Calculated properties

Ga4VO8 in C2/m, Sn substituting for Ga (4-fold site), 1 in 8 / DFT (r2SCAN) / ΔE_sub 2.46 eV
Co2AlSi2 in P-3m1, substitutional Pd impurity at the Co site (Pd_Co), 1/12 substitution / MACE-MPA-0 (machine-learned potential) / ΔE_sub 0.46 eV
InGa3Se3S, substitutional Zn impurity at the Ga site (Zn_Ga) (next to 1 In, 1 S and 2 Se) in a sheet, 1/12 substitution / DFT (LDA) (remark: doubtful: it includes the strain energy of another functional's geometry) / ΔE_sub 0.84 eV
Pt3Ni4Ge4 in P3m1, substitutional Pd impurity at the Pt site (Pd_Pt) (14-fold site), 1/9 substitution / r2SCAN+rVV10 / ΔE_sub -0.09 eV
Ru2Al3 in I4/mmm, substitutional Pd impurity at the Ru site (Pd_Ru), 1/18 substitution / hybrid DFT (HSE06) (remark: doubtful: it includes the strain energy of another functional's geometry) / ΔE_sub -0.40 eV
BaSn3S4 in Pm, substitutional Al impurity at the Sn site (Al_Sn) (site 3 of 3), 1/12 substitution / MACE-MPA-0 (machine-learned potential) / ΔE_sub -0.47 eV
MgYAu4Zn2 in R-3m, Lu substituting for Y, 1 in 4 / PET-OMAD-S (machine-learned potential) / ΔE_sub 0.41 eV
TiVMo2O6 in R3, substitutional Sc impurity at the Ti site (Sc_Ti), 1/4 substitution / r2SCAN+rVV10 (remark: doubtful: the cells may differ in a second way, such as a distortion that only some of them made, so their differences needn't come from the stated change) / ΔE_sub -1.53 eV
InGaSeTe, substitutional Cd impurity at the In site (Cd_In) in a sheet, 1/9 substitution / DFT (r2SCAN) (remark: doubtful) / ΔE_sub 0.69 eV
Ca2SnO4 in Pbam, substitutional Ir impurity at the Sn site (Ir_Sn), 1/4 substitution / r2SCAN+D3(BJ)-ATM / ΔE_sub 3.58 eV
Au4In7Bi in P-43m, substitutional Zn impurity at the In site (Zn_In) (site 1 of 3), 1/14 substitution / hybrid DFT (HSE06) / ΔE_sub 0.25 eV
MgAl2O4 in Cmcm, Se substituting for Al, 1 in 12 / DFT-PBEsol / ΔE_sub 9.14 eV
CaPtAl in P4/nmm, substitutional Na impurity at the Ca site (Na_Ca), 1/8 substitution / DFT-PBEsol / ΔE_sub 1.15 eV
Zr3Al2 in P42/mnm, Hf substituting for Zr (site 2 of 3), 1 in 24 / hybrid DFT (HSE06) (remark: doubtful: it includes the strain energy of another functional's geometry) / ΔE_sub 0.17 eV
HfCoNiSi3 in R3m, substitutional Al impurity at the Ni site (Al_Ni), 1/4 substitution / r2SCAN+rVV10 / ΔE_sub 1.06 eV
TlSe-type InGaTe2 in I4/mcm, Se substituting for Ga, 1 in 8 / PET-OMat-S (machine-learned potential) / ΔE_sub 1.78 eV
cubic SnTe, substitutional Bi impurity at the Te site (Bi_Te), 1/16 substitution / hybrid DFT (HSE06) (remark: doubtful: it includes the strain energy of another functional's geometry) / ΔE_sub 0.90 eV
Ag2ZnSiO4 in Pc, substitutional Re impurity at the Zn site (Re_Zn), 1/4 substitution / DFT (r2SCAN) (remark: doubtful: two programs disagree under PBEsol) / ΔE_sub 3.64 eV
YZnNiGe2 in I-4m2, substitutional La impurity at the Y site (La_Y), 1/5 substitution / optB88-vdW (remark: doubtful: it includes the strain energy of another functional's geometry) / ΔE_sub -0.15 eV
B27 TiSi, substitutional Ag impurity at the Ti site (Ag_Ti), 1/16 substitution / TM (remark: doubtful: it includes the strain energy of another functional's geometry) / ΔE_sub 3.43 eV
La8Sn5P in I-4, substitutional Pb impurity at the Sn site (Pb_Sn) (site 1 of 2), 1/10 substitution / DFT-PBEsol / ΔE_sub 0.36 eV
MnTiF6 in Fm-3m, substitutional Cl impurity at the F site (Cl_F), 1/24 substitution / DFT-PBEsol / ΔE_sub 2.44 eV
In3Al3NP5 in P3m1, substitutional Si impurity at the Al site (Si_Al) (site 1 of 3), 1/9 substitution / MS-B86bl (remark: doubtful) / ΔE_sub 1.35 eV
C15 NbCo2, substitutional Be impurity at the Co site (Be_Co), 1/16 substitution / DFT-PBEsol / ΔE_sub -0.48 eV
Mg5ZnGa2 in P63/mmc, substitutional Ca impurity at the Mg site (Ca_Mg) (4-fold site), 1/30 substitution / DFT (r2SCAN) / ΔE_sub -0.31 eV
2H-BaNiO3 in P63/mmc, Fe substituting for Ni, 1 in 6 / OFR2 (remark: doubtful: it includes the strain energy of another functional's geometry) / ΔE_sub -1.20 eV
Ti5Cu3 in P4/mmm, substitutional Nb impurity at the Ti site (Nb_Ti) (site 2 of 3), 1/20 substitution / r2SCAN+rVV10 / ΔE_sub 0.38 eV
Ni3Cu3S8 in R-3m, substitutional Au impurity at the Cu site (Au_Cu) (6-fold site), 1/6 substitution / optPBE-vdW (remark: doubtful: it includes the strain energy of another functional's geometry) / ΔE_sub 0.69 eV
CdHg3ZnSe5 in Imm2, Bi substituting for Se (site 4 of 5), 1 in 15 / PET-MAD-S 1.6 (machine-learned potential) / ΔE_sub 1.93 eV
PbCdSeTe in P1, substitutional Sn impurity at the Pb site (Sn_Pb) (next to 3 Se), 1/9 substitution / hybrid DFT (HSE06) (remark: doubtful: it includes the strain energy of another functional's geometry) / ΔE_sub 0.17 eV
TiTaCr4 in F-43m, substitutional Sc impurity at the Ti site (Sc_Ti), 1/4 substitution / hybrid DFT (HSE06) / ΔE_sub 0.83 eV
TiAgCu4 in F-43m, substitutional Li impurity at the Cu site (Li_Cu), 1/16 substitution / DFT (r2SCAN) / ΔE_sub 0.17 eV